{"formula": "polar orthorhombic (Pca21) ZrO2 with In on 6.25% of the cation sites and compensating vacancies on 1.56% of the O sites", "case": "stress-free, one quasi-random Zr30In2O63 cell, lowest unconstrained path found for polarization reversal in 32 formula units", "xc": "HSE06 on r2SCAN+rVV10 geometries", "remark": "not checked against measurements", "switching barrier [meV per formula unit]": 29.5}
{"formula": "a-InGaZnO4", "case": "Zn atom (bonded to 4 O at 1.92 to 2.01 Å), defect-free, quenched sample 3", "xc": "HSE06 on r2SCAN geometries", "remark": "such values missed their lab check; a learned potential made the glass", "quadrupole coupling C_Q of ⁶⁷Zn [MHz]": 29.6}
{"formula": "an isolated pair of neutral Cl and Sc atoms", "case": "lowest electronic state found, positive if the Sc end is positive", "xc": "scalar-relativistic r2SCAN", "dipole moment (0.15 Å apart) [D]": -0.43, "dipole moment (0.2 Å apart) [D]": -0.16, "dipole moment (0.25 Å apart) [D]": -1.63, "dipole moment (0.3 Å apart) [D]": 0.33, "dipole moment (0.35 Å apart) [D]": 6.54, "dipole moment (0.4 Å apart) [D]": 6.48}
{"formula": "amorphous indium gallium zinc oxide with an atomic ratio of In:Ga:Zn = 2:1:2", "case": "O atom (bonded to 2 In, 1 Ga and 1 Zn; 2.67 Å from the defect) at an O vacancy holding one H (charge -1; as H on metal; the missing O was bonded to 3 In; nearest metals In at 2.1 Å, In at 2.1 Å, In at 2.2 Å, Ga at 3.3 Å and In at 3.3 Å)", "xc": "r2SCAN meta-GGA", "remark": "not checked against measurements; a learned potential made the glass; metals trap two of the electrons, and in HSE06 such forms are almost never as stable as charge +1; without the cell's charged background, about 0.2 eV higher per unit of positive charge; with the core hole its sign may differ", "initial-state O 1s binding-energy shift (relative to its element's mean in the defect-free film) [eV]": -0.20, "initial-state O 1s binding-energy shift (relative to the same atom without the defect) [eV]": -0.57}
{"formula": "indium phosphide", "case": "Y atom occupying an In lattice site, neutral", "xc": "r2SCAN meta-GGA", "distance from Y to P (the 4 nearest P) [Å]": 2.69, "stretching force constant between Y and P (the 4 nearest P) [eV/Å²]": 6.2}
{"formula": "gas-phase dissociative electron attachment e⁻ + Si(O)Me2 → Si(O)Me + CH3⁻", "xc": "B2GP-PLYP-D3(BJ)//ωB97X-D3(BJ)", "remark": "not checked against measurements", "thermochemical threshold energy at 0 K [eV]": 3.59}
{"formula": "reaction 2 Al(CH3CH(CH2)CH3)3(g) + Ni(acac)2(g) → Ni(s) + 2 Al(CH3CH(CH2)CH3)2(acac)(g) + 2 CH3C(CH2)CH3(g) + H2(g)", "case": "acac: acetylacetonate", "xc": "ωB97M-V with measured sublimation enthalpies", "remark": "this method missed its lab check", "reaction enthalpy at 298 K [eV]": -3.59}
{"formula": "reaction TiO(OH)(g) + e⁻ → TiO⁺(g) + OH⁻(g) + e⁻", "xc": "PBE0-D3(BJ)//ωB97X-D3(BJ)", "remark": "not checked against measurements", "thermochemical threshold energy at 0 K [eV]": 9.83}
{"formula": "free-standing (100) slab of antipolar orthorhombic (Pbca) Hf0.5Zr0.5O2 with 6 cation layers", "case": "indexed on a 10.0 × 5.2 × 5.1 Å cell, Hf and Zr in alternate planes, with 2 H2O taken up on each face per 27 Å² cell", "xc": "HSE06 on r2SCAN+rVV10 geometries", "remark": "the same calculation in r2SCAN+rVV10 missed its lab check", "surface energy (mean of both faces, relative to the crystal and free H2O at 0 K) [J/m2]": -0.04, "energy change from the bare film (per H2O taken up, negative if favorable) [eV]": -1.558}
{"formula": "RuO4* on Al-terminated RuAl(100) precovered by CH3CH(CH2)CH3* at 2.8 nm⁻²", "case": "1.07 nm² cell", "xc": "optB88-vdW//rev-vdW-DF2", "remark": "the same calculation in rev-vdW-DF2 missed its lab check on clean surfaces; the surface itself rearranges; the layer rearranges into a higher form than its reference, and a lower one may exist", "adsorption energy (negative if bound) [eV]": -7.91, "change in adsorption energy from the clean surface (positive if weaker) [eV]": 0.43}
{"formula": "non-crystalline SiO2 with 4.1 surface OH groups per square nanometer", "case": "bis(ethylcyclopentadienyl)ruthenium adsorbed on a full inhibitor layer of methanesulfonic acid (bound by MeSO3H + OH* → CH3SO3* + H2O; 3.4 per nm²), less one molecule per cell,, 1.45 nm² cell", "xc": "transition-state theory on ωB97M-V//r2SCAN+rVV10", "remark": "not checked against measurements; one patch of a glass that a learned potential made; the slab has a lower form; with estimated vibrations", "Arrhenius activation energy of molecular desorption (250 °C) [eV]": 0.86, "log10 of the rate constant of molecular desorption in s⁻¹ (150 °C)": 8.0, "log10 of the rate constant of molecular desorption in s⁻¹ (250 °C)": 10.0, "log10 of the rate constant of molecular desorption in s⁻¹ (350 °C)": 11.3}
{"formula": "surface reaction Al(CH3)(ads) + H(ads) → Al(ads) + CH4(ads) on Rh(211)", "xc": "r2SCAN+rVV10//rev-vdW-DF2", "remark": "the same calculation in rev-vdW-DF2 missed its lab check; the slab's lower magnetic state isn't used", "activation barrier from the separately adsorbed reactants [eV]": 1.24}